First-principles data

## Cu₆GeMoS₈ in P6₃mc, hexagonal
hybrid DFT (HSE06) results
calculated band gap: 1.80 eV

## InZnCu₂Se₄ in I-42m, tetragonal
DFT (r2SCAN) results
states at the Fermi level per eV per atom of its element (Cu 3d): 0.83
states at the Fermi level per eV per atom of its element (Zn 3d): 0.024
states at the Fermi level per eV per atom of its element (In 5s): 0.007
states at the Fermi level per eV per atom of its element (In 5p): 0.036
states at the Fermi level per eV per atom of its element (Se 4p): 0.60